G0W0@ωB97X-D3(BJ)//ωB97X-D3(BJ) run on gaseous NiCl2(thf), name: dichloro(tetrahydrofuran)nickel (remark: not checked against measurements) finished: negative of the energy of occupied level 25 relative to vacuum, counted from the highest, degenerate levels grouped = 15.3 eV, negative of the energy of occupied level 26 relative to vacuum, counted from the highest, degenerate levels grouped = 15.3 eV, negative of the energy of occupied level 27 relative to vacuum, counted from the highest, degenerate levels grouped = 15.3 eV, negative of the energy of occupied level 28 relative to vacuum, counted from the highest, degenerate levels grouped = 15.4 eV, negative of the energy of occupied level 29 relative to vacuum, counted from the highest, degenerate levels grouped = 16.0 eV, negative of the energy of occupied level 30 relative to vacuum, counted from the highest, degenerate levels grouped = 16.1 eV
G0W0@ωB97X-D3(BJ)//ωB97X-D3(BJ) run on gaseous Cu(OAc)2, name: bis(acetato)copper (remark: not checked against measurements) finished: negative of the energy of occupied level 25 relative to vacuum, counted from the highest, degenerate levels grouped = 16.5 eV, negative of the energy of occupied level 26 relative to vacuum, counted from the highest, degenerate levels grouped = 16.7 eV, negative of the energy of occupied level 27 relative to vacuum, counted from the highest, degenerate levels grouped = 16.8 eV, negative of the energy of occupied level 28 relative to vacuum, counted from the highest, degenerate levels grouped = 17.0 eV, negative of the energy of occupied level 29 relative to vacuum, counted from the highest, degenerate levels grouped = 18.6 eV, negative of the energy of occupied level 30 relative to vacuum, counted from the highest, degenerate levels grouped = 24.5 eV
G0W0@ωB97X-D3(BJ)//ωB97X-D3(BJ) run on gaseous Fe(iPr-amd)2, name: bis(N,N'-diisopropylacetamidinato)iron (remark: not checked against measurements) finished: negative of the energy of occupied level 25 relative to vacuum, counted from the highest, degenerate levels grouped = 12.5 eV, negative of the energy of occupied level 26 relative to vacuum, counted from the highest, degenerate levels grouped = 12.5 eV, negative of the energy of occupied level 27 relative to vacuum, counted from the highest, degenerate levels grouped = 13.1 eV, negative of the energy of occupied level 28 relative to vacuum, counted from the highest, degenerate levels grouped = 13.2 eV, negative of the energy of occupied level 29 relative to vacuum, counted from the highest, degenerate levels grouped = 13.4 eV, negative of the energy of occupied level 30 relative to vacuum, counted from the highest, degenerate levels grouped = 13.4 eV
G0W0@ωB97X-D3(BJ)//ωB97X-D3(BJ) run on gaseous Ir(acac)(CO), name: (acetylacetonato)(carbonyl)iridium (remark: not checked against measurements) finished: negative of the energy of occupied level 25 relative to vacuum, counted from the highest, degenerate levels grouped = 25.1 eV, negative of the energy of occupied level 26 relative to vacuum, counted from the highest, degenerate levels grouped = 32.1 eV, negative of the energy of occupied level 27 relative to vacuum, counted from the highest, degenerate levels grouped = 33.7 eV
G0W0@ωB97X-D3(BJ)//ωB97X-D3(BJ) run on gaseous MoCl3(OiPr), name: trichloro(isopropoxo)molybdenum (remark: not checked against measurements) finished: negative of the energy of occupied level 25 relative to vacuum, counted from the highest, degenerate levels grouped = 31.1 eV
G0W0@ωB97X-D3(BJ)//ωB97X-D3(BJ) run on gaseous Rh(acac)(C4H6), name: (acetylacetonato)(butadiene)rhodium (remark: not checked against measurements) finished: negative of the energy of occupied level 25 relative to vacuum, counted from the highest, degenerate levels grouped = 22.4 eV, negative of the energy of occupied level 26 relative to vacuum, counted from the highest, degenerate levels grouped = 23.1 eV, negative of the energy of occupied level 27 relative to vacuum, counted from the highest, degenerate levels grouped = 23.7 eV, negative of the energy of occupied level 28 relative to vacuum, counted from the highest, degenerate levels grouped = 24.4 eV, negative of the energy of occupied level 29 relative to vacuum, counted from the highest, degenerate levels grouped = 25.8 eV, negative of the energy of occupied level 30 relative to vacuum, counted from the highest, degenerate levels grouped = 31.1 eV
G0W0@ωB97X-D3(BJ)//ωB97X-D3(BJ) run on gaseous Co(NH2)(iPr-amd), name: amido(N,N'-diisopropylacetamidinato)cobalt (remark: not checked against measurements) finished: negative of the energy of occupied level 25 relative to vacuum, counted from the highest, degenerate levels grouped = 13.4 eV, negative of the energy of occupied level 26 relative to vacuum, counted from the highest, degenerate levels grouped = 13.5 eV, negative of the energy of occupied level 27 relative to vacuum, counted from the highest, degenerate levels grouped = 13.5 eV, negative of the energy of occupied level 28 relative to vacuum, counted from the highest, degenerate levels grouped = 13.6 eV, negative of the energy of occupied level 29 relative to vacuum, counted from the highest, degenerate levels grouped = 13.8 eV, negative of the energy of occupied level 30 relative to vacuum, counted from the highest, degenerate levels grouped = 14.0 eV
G0W0@ωB97X-D3(BJ)//ωB97X-D3(BJ) run on gaseous Ta(NtBu)(NEtMe)2, name: (tert-butylimido)bis(ethylmethylamido)tantalum (remark: not checked against measurements) finished: negative of the energy of occupied level 25 relative to vacuum, counted from the highest, degenerate levels grouped = 21.8 eV, negative of the energy of occupied level 26 relative to vacuum, counted from the highest, degenerate levels grouped = 22.0 eV, negative of the energy of occupied level 27 relative to vacuum, counted from the highest, degenerate levels grouped = 23.9 eV, negative of the energy of occupied level 28 relative to vacuum, counted from the highest, degenerate levels grouped = 25.9 eV, negative of the energy of occupied level 29 relative to vacuum, counted from the highest, degenerate levels grouped = 27.3 eV
G0W0@ωB97X-D3(BJ)//ωB97X-D3(BJ) run on gaseous RhCp(CO)(py), name: carbonyl(cyclopentadienyl)(pyridine)rhodium (remark: not checked against measurements) finished: negative of the energy of occupied level 25 relative to vacuum, counted from the highest, degenerate levels grouped = 22.0 eV, negative of the energy of occupied level 26 relative to vacuum, counted from the highest, degenerate levels grouped = 24.8 eV, negative of the energy of occupied level 27 relative to vacuum, counted from the highest, degenerate levels grouped = 25.8 eV, negative of the energy of occupied level 28 relative to vacuum, counted from the highest, degenerate levels grouped = 26.4 eV, negative of the energy of occupied level 29 relative to vacuum, counted from the highest, degenerate levels grouped = 29.7 eV, negative of the energy of occupied level 30 relative to vacuum, counted from the highest, degenerate levels grouped = 32.9 eV